Within DFT-r2SCAN, O interstitial at the Si-core Lomer dislocation in silicon carbide (space group F-43m) (Burgers vector 1/2⟨110⟩, line along ⟨110⟩, glide plane (001), core structure: 5/7 ring, one defect per 12.3 Å of line) (remark: this method missed its lab check in Si; the crystal between the cell's cores is strongly sheared) is found to have a defect–dislocation interaction energy, attraction counted as positive, Fermi energy 0.34 eV above the valence band edge of 4.59 eV and a defect–dislocation interaction energy, attraction counted as positive, Fermi energy 1.66 eV above the valence band edge of 4.59 eV. Within DFT-r2SCAN, an O vacancy near the interface of amorphous La2O3 on amorphous HfO2 (5.7 Å into the amorphous La2O3 from interface 1, at a site bonded to 4 La, Fermi level at the VBM of amorphous La2O3, against O2 molecules) (remark: one site in one model; the defect moves or rebonds away from this site; not converged with the cell's size; a lower structure may be missing; not checked against measurements) is found to have an E_form(q = +2) of -0.43 eV. Within PBEsol on HSE06 geometries, the (P_Si + Ti_Si) complex in beta-silicon nitride (space group P63/m) (charge 0, spin 1/2, about C1 symmetry, nucleus: Si with 4 N at 1.73 to 1.74 Å, 4.59 Å from the atom with the most spin) (remark: the isotropic part lacks core polarization) is found to have an A_iso(²⁹Si) of -22.0 MHz and an anisotropic HF interaction constant b for ²⁹Si (defined by A∥ = a + 2b) of -1.19 MHz. Within TASK, vacant O site near the boundary between non-crystalline Al2O3 and non-crystalline SiO2 (5.2 Å into the amorphous Al2O3 from interface 1) (remark: one site in one model; a metastable level in HSE06; the same calculation in HSE06 missed its lab check) is found to have a (0/-1) charge transition level above the VBM of amorphous Al2O3 of 4.76 eV and a (-1/-2) charge transition level above the VBM of amorphous Al2O3 of 4.41 eV. Within DFT-r2SCAN, ordered Sn-for-Ge substitution (1 per 16 Ge sites) in germanium (space group Fd-3m) (neutral Ge15Sn cell of symmetry R3m, in tension along [111], other stresses relaxed) (remark: on a k-mesh that may miss the band edges) is found to have a calculated HOMO–LUMO gap under 0% tensile strain (zero if the dopant introduces carriers) of 0.00 eV, a calculated HOMO–LUMO gap under 1% tensile strain (zero if the dopant introduces carriers) of 0.00 eV, a calculated HOMO–LUMO gap under 2.5% tensile strain (zero if the dopant introduces carriers) of 0.00 eV, a calculated HOMO–LUMO gap under 5% tensile strain (zero if the dopant introduces carriers) of 0.00 eV, a calculated HOMO–LUMO gap under 7.5% tensile strain (zero if the dopant introduces carriers) of 0.00 eV and a calculated HOMO–LUMO gap under 10% tensile strain (zero if the dopant introduces carriers) of 0.00 eV. Within DFT-PBEsol, polar o-Hf0.5Zr0.5O2 co-doped on the cation sublattice with Mg (6.25%) and W (6.25%) (stress-free, one quasi-random Hf14Zr14Mg2W2O64 cell) is found to have a mean static relative permittivity at constant strain of 25.1, a static dielectric constant along the long a axis at fixed strain of 21.8, a strain-clamped static dielectric constant εbb of 27.6 and a static dielectric constant along the polar c axis at fixed strain of 26.0. Within ωB97M-V//r2SCAN+rVV10, the reaction In(dmae)2* + F* + Hdmae(g) → In(dmae)3* + HF(g) (dmae = 2-dimethylaminoethoxide) at a top In atom (originally bonded to 3 O and 3 F) on bixbyite-structure In2O3(111) fluorinated to 3.4 F per nm² (1.78 nm² cell) (remark: not checked against measurements; a state may be metastable; crowded by its periodic images) is found to have a ΔE_rxn for the ligand-uptake step of -0.02 eV. Within HISS, interstitial C near the interface of SiO2 on 4H-SiC(1-100) (1.0 Å into the amorphous SiO2 from interface 1, bonded to 1 C + 1 O at charge +2, bonded to 1 O at charge -2, Fermi level at the VBM of 4H-SiC, against graphite) (remark: one site in one model; includes a wider rearrangement of the stack; not checked against measurements) is found to have an E_form(q = +2) of -0.55 eV.